First-principles data

a bilayer of MoSiGeN4 (N-Si-N-Mo-N-Ge-N from the bottom) with its upper layer shifted 1/6 of the cell's long diagonal from AbBcBbA AcCbCcA stacking, sites lettered from the bottom, anions in capitals, AbBcBbA BaAcAaB is at 1/3; r2SCAN+rVV10 (remark: not checked against measurements); total energy minus that of the AbBcBbA BaAcAaB stacking 59.17 meV per unit cell; spacing of the atomic planes bounding the van der Waals gap 3.151 angstrom; electrostatic potential jump from the vacuum below to the vacuum above -1059.6 mV
bilayer of WSiGeN4 (N-Si-N-W-N-Ge-N from the bottom) on WSiGeN4 (N-Ge-N-W-N-Si-N from the bottom) with its upper layer shifted 7/12 of the cell's long diagonal from AbBcBbA AcCbCcA stacking, sites lettered from the bottom, anions in capitals, AbBcBbA BaAcAaB is at 1/3; r2SCAN+rVV10 (remark: not checked against measurements); total energy minus that of the AbBcBbA BaAcAaB stacking 50.53 meV per unit cell; spacing of the atomic planes bounding the van der Waals gap 3.142 angstrom